First-principles data

1. wurtzite AlAs in P63mc: LAK bulk modulus 73 GPa [experiment: AlAs (zincblende, F-43m): bulk modulus = 77 GPa]
2. Ga4TeSe2S in P3m1, -3.6% biaxial strain in the (0001) plane: PET-MAD-S 1.6+D3(BJ) (machine-learned potential) volume 23.6 Å³ per atom
3. CoGePtSi in Pmn21, No. 31: LDA volume 13.6 Å³ per atom
4. ordered Si1.5Sn0.5C in P3m1, No. 156, +1.2% biaxial strain parallel to (0001): PBE strain normal to the (0001) plane -0.416 %
5. ordered Ta1.5Nb1.5C2 in P3m1, No. 156: MACE-MPA-0 (machine-learned potential) lowest optical phonon at the zone centre (negative if imaginary) 10.42 cm⁻¹
6. CdPbSc4 in P-6m2, No. 187, uniaxial [1-100] strain of +1%: LDA computed band gap 0.00 eV
7. CoMnNi4O8 in F-43m, No. 216: PBE+U formation energy -1.25 eV per atom
8. delafossite CuRhO2 in R-3m, +1.5% biaxial strain in the (0001) plane: PBEsol (remark: doubtful) mean electronic relative permittivity 11.82, long-wavelength refractive index (mean over directions) 3.439